gaseous VEtCl2, name: dichloro(ethyl)vanadium; ωB97M-V//ωB97X-D3(BJ) (remark: not checked against measurements); adiabatic ionization energy: 8.35 eV
gaseous Si2Cl6, name: hexachlorodisilane (HCDS); r2SCAN-D4//ωB97X-D3(BJ); adiabatic ionization energy: 9.50 eV
gaseous SiH(SiH3)2, name: hydridobis(silyl)silicon; CCSD(T)//ωB97X-D3(BJ); adiabatic ionization energy: 7.38 eV
gaseous SiF3SiF2; ωB97M-V//ωB97X-D3(BJ) (remark: not checked against measurements); adiabatic ionization energy: 8.12 eV
gaseous MoCl4(NCO), name: tetrachloro(isocyanato)molybdenum; ωB97M-V//ωB97X-D3(BJ) (remark: not checked against measurements); adiabatic ionization energy: 9.19 eV
gaseous PbOF, name: fluorooxolead; r2SCAN-D4//ωB97X-D3(BJ) (remark: not checked against measurements; a ground state's spin is unsure); adiabatic ionization energy: 9.92 eV
gaseous Zr(OH)2, name: dihydroxozirconium; CCSD(T)//ωB97X-D3(BJ) (remark: not checked against measurements; a ground state's spin is unsure); adiabatic ionization energy: 6.15 eV; vertical electron affinity: 0.64 eV; adiabatic electron affinity: 0.73 eV
gaseous B(NH2), name: amidoboron; CCSD(T)//ωB97X-D3(BJ) (remark: not checked against measurements); adiabatic ionization energy: 9.07 eV
gaseous TiCl3(OiPr), name: trichloro(isopropoxo)titanium; ωB97M-V//ωB97X-D3(BJ) (remark: not checked against measurements; the ion is at best metastable); adiabatic ionization energy: 10.19 eV
gaseous ReO2Me, name: methyldioxorhenium; r2SCAN-D4//ωB97X-D3(BJ) (remark: not checked against measurements); adiabatic ionization energy: 8.70 eV; vertical electron affinity: 1.35 eV; adiabatic electron affinity: 1.99 eV; anion vertical detachment energy: 2.22 eV
gaseous SiF2I, name: difluoroiodosilyl radical; r2SCAN-D4//ωB97X-D3(BJ); adiabatic ionization energy: 8.25 eV
gaseous MnCpF, name: (cyclopentadienyl)fluoromanganese; ωB97M-V//ωB97X-D3(BJ) (remark: not checked against measurements); adiabatic ionization energy: 8.21 eV; vertical electron affinity: 0.29 eV
gaseous AlCl(NH2)2, name: diamidochloroaluminium; ωB97M-V//ωB97X-D3(BJ) (remark: not checked against measurements); adiabatic ionization energy: 9.45 eV
gaseous Ta(OEt), name: ethoxotantalum; ωB97M-V//ωB97X-D3(BJ) (remark: not checked against measurements; a ground state's spin is unsure); adiabatic ionization energy: 6.56 eV
gaseous MoF5(NHtBu), name: (tert-butylamido)pentafluoromolybdenum; PBE0-D3(BJ)//ωB97X-D3(BJ) (remark: not checked against measurements; the ion is at best metastable); adiabatic ionization energy: 9.36 eV
gaseous WCp(CO)2, name: dicarbonyl(cyclopentadienyl)tungsten; B2GP-PLYP-D3(BJ)//ωB97X-D3(BJ) (remark: not checked against measurements; a ground state's spin is unsure; spin-contaminated); adiabatic ionization energy: 6.77 eV
gaseous SiClBrI, name: bromochloroiodosilyl radical; B2GP-PLYP-D3(BJ)//ωB97X-D3(BJ); adiabatic ionization energy: 7.49 eV
gaseous SbH(tBu), name: (tert-butyl)hydridoantimony; ωB97M-V//ωB97X-D3(BJ) (remark: not checked against measurements); adiabatic ionization energy (the cation is rearranged): 7.52 eV
gaseous CHI, name: iodomethylene; r2SCAN-D4//ωB97X-D3(BJ) (remark: a ground state's spin is unsure); adiabatic ionization energy: 8.39 eV
gaseous NH3, name: ammonia; r2SCAN-D4//ωB97X-D3(BJ); adiabatic ionization energy: 9.93 eV
gaseous LaMe, name: methyllanthanum; B2GP-PLYP-D3(BJ)//ωB97X-D3(BJ) (remark: not checked against measurements); adiabatic ionization energy: 5.45 eV
gaseous SF6, name: sulfur hexafluoride; ωB97M-V//ωB97X-D3(BJ) (remark: not checked against measurements); adiabatic ionization energy (the cation is in loosely held pieces): 13.90 eV; anion vertical detachment energy: 3.70 eV
gaseous AgCl, name: silver monochloride; r2SCAN-D4//ωB97X-D3(BJ) (remark: not checked against measurements); adiabatic ionization energy: 9.96 eV; vertical electron affinity: 1.58 eV; adiabatic electron affinity: 1.66 eV; anion vertical detachment energy: 1.80 eV
gaseous YF3, name: yttrium trifluoride; PBE0-D3(BJ)//ωB97X-D3(BJ); adiabatic ionization energy: 12.15 eV
gaseous BMe2F, name: fluorodimethylborane; r2SCAN-D4//ωB97X-D3(BJ); adiabatic ionization energy: 10.04 eV
gaseous CF3CFCl; ωB97M-V//ωB97X-D3(BJ) (remark: not checked against measurements); adiabatic ionization energy: 8.86 eV
gaseous GaHMeCl, name: chlorohydrido(methyl)gallium; ωB97M-V//ωB97X-D3(BJ) (remark: not checked against measurements); adiabatic ionization energy: 9.79 eV; adiabatic electron affinity: 0.53 eV; anion vertical detachment energy: 1.54 eV
gaseous SiHBrI2, name: bromodiiodosilane; ωB97M-V//ωB97X-D3(BJ) (remark: not checked against measurements); adiabatic ionization energy (the cation is rearranged): 9.33 eV; vertical electron affinity: 0.08 eV; adiabatic electron affinity: 1.36 eV; anion vertical detachment energy: 2.66 eV
gaseous In(iBu), name: isobutylindium; ωB97M-V//ωB97X-D3(BJ) (remark: not checked against measurements); adiabatic ionization energy: 6.82 eV
gaseous IrHF3, name: trifluorohydridoiridium; ωB97M-V//ωB97X-D3(BJ) (remark: not checked against measurements); adiabatic ionization energy: 10.25 eV; vertical electron affinity: 2.49 eV; adiabatic electron affinity: 3.78 eV; anion vertical detachment energy: 4.46 eV
gaseous La(vinyl)Cl, name: chloro(vinyl)lanthanum; ωB97M-V//ωB97X-D3(BJ) (remark: not checked against measurements); adiabatic ionization energy: 5.30 eV
gaseous RuO2I, name: iododioxoruthenium; PBE0-D3(BJ)//ωB97X-D3(BJ) (remark: not checked against measurements; a ground state's spin is unsure); adiabatic ionization energy: 9.72 eV